Computed values

1. W3GeSi5 [Cm], (010) surface, 9.1 Å film: DFT-PBEsol work function 4.5 eV
2. SnSi3 [R3m], (11-20) surface, 6.1 Å film, hydrogen-capped: HSE06@PBE calculated lowest direct bandgap 2.071 eV
3. CsCaH3 [R-3m], neutral H vacancy, under -1% of biaxial strain in the (111) plane (on the ordered crystal's own axes), 45-atom cell: DFT-HSE06 calculated largest energy gap near the Fermi level 2.829 eV, calculated energy gap between occupied and unoccupied states 1.096 eV, M_tot per cell 1 μ_B, highest spin magnetic moment among all atomic sites 0.046 μ_B
4. CaCdI₄ [P2/m]: PBE+D3(BJ) calculated lowest direct bandgap 2.372 eV
5. KNbO3 [Amm2], neutral K vacancy, 30-atom cell: DFT-PBE mean radial displacement of the defect's first coordination shell (positive outward) 0.024 Å, displacement d_max of the most displaced host atom 0.051 Å
6. Sn₄Ge₂HfSiO₁₆ [Fmmm], Si_Sn⁰ center (site 2 of 2), 24-atom cell: HSE06@PBE calculated largest energy gap near the Fermi level 2.546 eV, calculated energy gap between occupied and unoccupied states 2.546 eV
7. 1T-titanium(IV) selenide, atomically thin sheet, 2 layers: rev-vdW-DF2 electronic DOS in a window of about ±0.2 eV centered on the Fermi energy 0.264 states/eV per atom
8. SiGe [Cm], Bi substituting for Ge (site 2 of 7), 1 in 21: PET-OMAD-S (machine-learned potential) substitution energy 1.4 eV
9. Ni₃Al₅ [P4/mmm], Hᵢ⁰ center, 32-atom cell, Al-rich: optB88-vdW (remark: doubtful: it includes the strain energy of another functional's geometry) defect formation enthalpy ΔHf 0.9 eV
10. Fe₇NiB₄ [Amm2]: DFT-PBE ρ 7.591 g/cc, average distance from each atom to its closest neighbor 2.119 Å, lattice constant a 4.227 Å, unit cell dimension b 7.124 Å, lattice parameter c 7.161 Å, avg. distance from Ni to its 15 NNs 2.494 Å
11. CaNi₂Ge₂(100) surface [I4/mmm], 6.1 Å film: DFT-PBEsol calculated Eg 0.0 eV
12. Sc₂InAl₂N₅ [R3m], Zn_In center, 1 in 4: PET-OMAD-S (machine-learned potential) substitution energy 0.1 eV
13. Bi2SnGeO7 [Imma]: DFT (LDA) (remark: doubtful: it includes the strain energy of another functional's geometry) enthalpy of mixing ΔH_mix from the Fd3̄m end members Bi₂Sn₂O₇ and Bi₂Ge₂O₇ 0.069 meV atom⁻¹
14. TiRu2GeO8 [Immm]: DFT-PBE ρ 5.858 g/cc, average distance from each atom to its closest neighbor 1.933 Å, lattice constant a 5.919 Å, unit cell dimension b 6.492 Å, lattice parameter c 6.649 Å, avg. distance from Ru to its 6 NNs 1.992 Å
15. LaYO3 [R32]: SevenNet-l3i5 (machine-learned potential) cell volume per atom 16 Å3/atom
16. Mo₄S₇Se [Cm]: DFT-r2SCAN (remark: doubtful: it includes the strain energy of another functional's geometry) formation energy -1.0 eV per atom
17. Mo₃SeS₂Te₃, atomically thin sheet: Stillinger-Weber (force field) ΔE_mix vs. isostructural 2D MoSTe and 2D MoSeTe 7.957 meV atom⁻¹
18. GaAlAs₂ [Cm]: r²SCAN+D3(BJ) calculated Eg 1.7 eV
19. Ba₂LaNbO₆ [C2/m], Oᵢ⁰ center, 30-atom cell, from the pure elements: DFT-PBE defect formation enthalpy ΔHf 0.5 eV
20. PtPd₂NiSi₂ [P4̄m2], Au_Pt center, 1 in 4: DFT-PBEsol lattice constant a 3.992 Å, lattice parameter c 5.488 Å, average bond length at the dopant site (10 nearest neighbors) 2.675 Å, relative change in volume per atom 0.940 %
21. CdHgSe₂(112̄0) surface [P3m1], 8.8 Å film: DFT-PBE E_vac − E_CBM 4.6 eV
22. Ta₂WMoN₄ [P6̄m2], V_Mo⁰ center, 32-atom cell: DFT (LDA) electronic DOS in a window of about ±0.4 eV centered on the Fermi energy 0.368 states/eV per atom
23. orthorhombic palladium disulfide, atomically thin sheet, 1 layer: rev-vdW-DF2 calculated lowest direct bandgap 1.654 eV
24. Sr₃Ta₂NbO₉ [P3̄m1]: DFT-PBEsol electronic DOS in a window of about ±0.4 eV centered on the Fermi energy 0.223 states/eV per atom, enthalpy of mixing ΔH_mix from the Pm3̄m end members SrTaO₃ and SrNbO₃ -6.798 meV atom⁻¹